First-principles data

Task: estimate the evGW@r2SCAN result for CdMnSe2 (Pmm2) (remark: not the ground state).
Answer: calculated band gap 1.41 eV

Task: estimate the r2SCAN+D3(BJ)-ATM result for Zr₄Al₇B (P-6m2).
Answer: energy of formation -0.41 eV/atom

Task: estimate the N12-SX result for Mg₂ZnO₃ (Cmcm).
Answer: calculated band gap 4.16 eV

Q: What does r2SCAN+SOC give for CuGePSe (R3m)?
A: The volume is 20.3 Å³/atom.

Q: What does PET-MAD-S 1.6 (machine-learned potential) give for La₂Zn₃Ge (Pmm2)?
A: The volume is 23.2 Å³/atom.

Q: What does PET-OMat-S (machine-learned potential) give for Ga₃Al₃As₄Sb₂ (Cm)?
A: The volume is 25.8 Å³/atom.

Task: estimate the r²SCAN result for K₅CuO₂Te (P4/mmm) (remark: without LO-TO splitting).
Answer: top optical phonon 636 cm-1

Task: estimate the r²SCAN result for Ti₃Zn₂In (P4/mmm).
Answer: density 6.551 g/cm³, mean distance to the nearest neighbour 2.765 Å, lattice constant a 2.881 Å, lattice constant c 11.89 Å and mean distance from the Ti site to its 12 nearest neighbours 2.857 Å

Q: What does HISS+SOC give for PtNiCuAl₂ (Cm)?
A: The density of states within about 0.4 eV of the Fermi level is 0.325 states/eV per atom.

Q: What does r²SCAN give for Cs₂TlVSe₄ (I-42m) (uniaxial strain ε = -0.75% along [110]) (remark: without LO-TO splitting)?
A: The top optical phonon is 380 cm-1.

Task: estimate the GGA-PBEsol result for CuAl₂AsSe₂ (I-4m2).
Answer: calculated band gap 0.68 eV

Task: estimate the DFT-LDA result for BaLaNi2Bi2 (P-3m1).
Answer: density of states within about 0.2 eV of the Fermi level 0.775 states/eV per atom